- Co2 Fe1 Rh1 (I-4m2, tetragonal): DFT-PBEsol orbital moment of the most magnetic element 0.055 μB
- Co2 Cu1 Ni1 (P4mm, tetragonal): DFT-PBEsol orbital moment of the most magnetic element 0.069 μB, shear modulus (Hill average) 94.04 GPa, Young's modulus (Hill average) 246.3 GPa, elastic constant C11 374.0 GPa, elastic constant C12 84.69 GPa, elastic constant C13 186.2 GPa
- L12 AlCo3, (001)-plane biaxial strain: -1.5%: DFT (LDA) orbital moment of the most magnetic element 0.086 μB
- manganese disulfide (P-3m1, trigonal), (0001)-plane biaxial strain: +1.2%: DFT (LDA) orbital moment of the most magnetic element 0.001 μB, energy relative to the unstrained cell 1.125 meV/atom, mean in-plane stress, positive in tension 1.572 GPa
- Fe1 Pt1 Rh1 V1 (Pmmm, orthorhombic): DFT (LDA) (remark: doubtful) orbital moment of the most magnetic element 0.082 μB
- MnFe2Pt (I-4m2): DFT-PBEsol (remark: not the ground state) orbital moment of the most magnetic element 0.056 μB
- TaTiCoIn (P4mm): DFT-PBEsol orbital moment of the most magnetic element 0.035 μB
- Al2 Fe3 Ga1 (P-3m1, trigonal): DFT (LDA) orbital moment of the most magnetic element 0.038 μB, Poisson's ratio (Hill average) 0.271, longitudinal speed of sound in a polycrystal 7.050 km/s, transverse speed of sound in a polycrystal 3.954 km/s, elastic Debye temperature 586.0 K
- Al1 Fe1 Os1 Ti1 (F-43m, cubic), (001) in-plane biaxial strain of +3.6%, no out-of-plane cell relaxation: DFT-PBEsol orbital moment of the most magnetic element 0.090 μB, energy relative to the unstrained cell 47.67 meV/atom, mean in-plane stress, positive in tension 15.33 GPa
- Ge1 Mn3 (P63/mmc, hexagonal): DFT-r2SCAN (remark: doubtful) orbital moment of the most magnetic element 0.002 μB
- VFeCoGa (F-43m): DFT-PBEsol orbital moment of the most magnetic element 0.006 μB
- Ag1 Co1 Cu1 Ni1 (Pmm2, orthorhombic): DFT-r2SCAN orbital moment of the most magnetic element 0.095 μB, Poisson's ratio (Hill average) 0.354, longitudinal speed of sound in a polycrystal 4.819 km/s, transverse speed of sound in a polycrystal 2.290 km/s, elastic Debye temperature 328.8 K
- La1 Mn1 N1 Si1 (P4/nmm, tetragonal), uniaxial strain ∥ [001]: -1.2%: DFT-r2SCAN (remark: doubtful) orbital moment of the most magnetic element 0.015 μB, energy relative to the unstrained cell 1.561 meV/atom, uniaxial stress, positive in tension -2.466 GPa
- Co1 Pd1 (R-3m, rhombohedral): DFT-PBEsol orbital moment of the most magnetic element 0.102 μB
- Heusler MnCo2Sb (Fm-3m, cubic): DFT-PBEsol orbital moment of the most magnetic element 0.020 μB
- MnAgCuAl (F-43m), -1% biaxial strain in the (001) plane: DFT-PBEsol orbital moment of the most magnetic element 0.003 μB, energy relative to the unstrained cell -0.210 meV/atom, mean in-plane stress, positive in tension -0.046 GPa
- Cu1 Ni4 Pt3 (I4/mmm, tetragonal), P = 5 GPa: DFT-r2SCAN (remark: doubtful) orbital moment of the most magnetic element 0.042 μB
- Fe5GaGe2 (I4/mmm): DFT (LDA) orbital moment of the most magnetic element 0.011 μB, Poisson's ratio (Hill average) 0.289, longitudinal speed of sound in a polycrystal 6.605 km/s, transverse speed of sound in a polycrystal 3.597 km/s, elastic Debye temperature 539.4 K
- Co2 Ni1 Pt1 (P4/mmm, tetragonal): SOGGA11 orbital moment of the most magnetic element 0.105 μB
- D03 Fe3Ge, uniaxial strain ∥ [111]: +1.5%: BEEF-vdW orbital moment of the most magnetic element 0.034 μB
- Fe1 Ni1 Pd2 (P4/mmm, tetragonal), (001) in-plane biaxial strain of +2%, no out-of-plane cell relaxation: DFT (LDA) orbital moment of the most magnetic element 0.101 μB
- FeCo2Ni (I-4m2), -0.8% biaxial strain in the (001) plane: DFT-PBEsol orbital moment of the most magnetic element 0.049 μB, energy relative to the unstrained cell 1.295 meV/atom
- Mn1 Ni2 Pt1 (P4/mmm, tetragonal): DFT (LDA) orbital moment of the most magnetic element 0.108 μB, Poisson's ratio (Hill average) 0.300, longitudinal speed of sound in a polycrystal 5.485 km/s, transverse speed of sound in a polycrystal 2.931 km/s, elastic Debye temperature 429.7 K
- Mn1 Pd6 Ta1 (P4/mmm, tetragonal): DFT-PBEsol orbital moment of the most magnetic element 0.018 μB, Poisson's ratio (Hill average) 0.302, longitudinal speed of sound in a polycrystal 5.136 km/s, transverse speed of sound in a polycrystal 2.736 km/s, elastic Debye temperature 371.7 K
- Mn4Co3Ni (P4/mmm): DFT (LDA) orbital moment of the most magnetic element 0.015 μB, Poisson's ratio (Hill average) 0.298, longitudinal speed of sound in a polycrystal 6.452 km/s, transverse speed of sound in a polycrystal 3.461 km/s, elastic Debye temperature 519.9 K
- TiCrIr6 (P4/mmm): DFT-r2SCAN (remark: doubtful) orbital moment of the most magnetic element 0.018 μB
- Co1 Pd2 Zn1 (P4mm, tetragonal), (001) in-plane biaxial strain of +1.5%, no out-of-plane cell relaxation: DFT (LDA) orbital moment of the most magnetic element 0.094 μB, energy relative to the unstrained cell 7.385 meV/atom, mean in-plane stress, positive in tension 5.907 GPa
- Co1 Ga1 Ru1 Ta1 (F-43m, cubic), (111)-plane biaxial strain: +2%: DFT (LDA) orbital moment of the most magnetic element 0.032 μB, energy relative to the unstrained cell 13.44 meV/atom, mean in-plane stress, positive in tension 7.961 GPa
- Co1 Fe2 Ge1 (F-43m, cubic), (110)-plane biaxial strain: +1%: DFT-PBEsol orbital moment of the most magnetic element 0.035 μB, energy relative to the unstrained cell 2.708 meV/atom, mean in-plane stress, positive in tension 3.823 GPa
- Fe1 Ga2 Mn1 Ni4 (P4/mmm, tetragonal): DFT (LDA) orbital moment of the most magnetic element 0.029 μB, Poisson's ratio (Hill average) 0.337, longitudinal speed of sound in a polycrystal 5.833 km/s, transverse speed of sound in a polycrystal 2.892 km/s, elastic Debye temperature 434.3 K
- Cr1 Ni3 Pt4 (I4/mmm, tetragonal), uniaxial strain ∥ [001]: -2.4%: DFT-r2SCAN (remark: doubtful) orbital moment of the most magnetic element 0.014 μB, energy relative to the unstrained cell 4.766 meV/atom, uniaxial stress, positive in tension -4.575 GPa
- Fe1 Ge1 Mn1 Rh1 (F-43m, cubic), (111) in-plane biaxial strain of -2.4%, no out-of-plane cell relaxation: DFT (LDA) orbital moment of the most magnetic element 0.037 μB